Calculated properties

AlLiPI [R3m, No. 160] was studied in PBEsol+SOC (remark: doubtful), where its DOS near E_F (about ±0.2 eV) equals 0.131 states/eV per atom. Mg5ZnO6 [Cmmm] was studied in PBEsol, where its volume equals 9.4 Å^3/atom. Within GLLB-SC, Al2Ga3P4As [Cm, No. 8] (+1% strain applied along the [001] axis) is found to have a calculated smallest valence-to-conduction band gap at the same k-point of 2.788 eV. CuSn2CdO4 [Pmm2, No. 25] (6 GPa) was studied in PBE+D3(BJ), where its calculated VBM–CBM gap equals 0.00 eV.